Simulation summary

We ran r2SCAN on NbWCo2 (space group P4/nmm, tetragonal) and found that its ρ is 11.66 g cm⁻³, its formation energy with respect to competing phases is 70 meV atom⁻¹, its atomization energy per atom is 5.96 eV atom⁻¹ and its density of states at the Fermi level is 0.48 per eV per atom.
We ran r2SCAN on CrRu3 (space group P6_3/mmc, hexagonal) (no spin) and found that its ρ is 11.32 g cm⁻³, its atomization energy per atom is 5.50 eV atom⁻¹ and its density of states at the Fermi level is 1.048 per eV per atom.
We ran r2SCAN on OsNbO4 (space group P21) and found that its ρ is 8.61 g cm⁻³, its formation energy with respect to competing phases is 62 meV atom⁻¹, its atomization energy per atom is 6.34 eV atom⁻¹ and its density of states at the Fermi level is 0.09 per eV per atom.
We ran r2SCAN+rVV10 on TiTeF8 (space group P21/c) and found that its ρ is 3.91 g cm⁻³, its formation energy with respect to competing phases is -1 meV atom⁻¹ and its atomization energy per atom is 4.42 eV atom⁻¹.
When InTiF4 (space group Pnma, orthorhombic) is calculated with r2SCAN+U, the ρ is 4.07 g cm⁻³ and the formation energy with respect to competing phases is 15 meV atom⁻¹.
When NbSn2 (space group Fddd, orthorhombic) (no spin) is calculated with r2SCAN, the ρ is 8.12 g cm⁻³, the atomization energy per atom is 4.43 eV atom⁻¹ and the density of states at the Fermi level is 0.535 per eV per atom. Measurements on NbSn2 (Fddd) find a density of 8.08 g/cm³.
When Si3ON3Cl (space group P2_1/c, monoclinic) (no spin) is calculated with r2SCAN+rVV10, the ρ is 2.48 g cm⁻³ and the atomization energy per atom is 5.75 eV atom⁻¹.
We ran r2SCAN on Heusler Co2TiSn (space group Fm-3m, cubic) and found that its ρ is 8.50 g cm⁻³, its formation energy with respect to competing phases is -68 meV atom⁻¹, its atomization energy per atom is 4.72 eV atom⁻¹ and its density of states at the Fermi level is 0.21 per eV per atom. As measured, Co2TiSn (Fm-3m) has a density of 8.49 g/cm³ (AlCu2Mn type, X-ray density).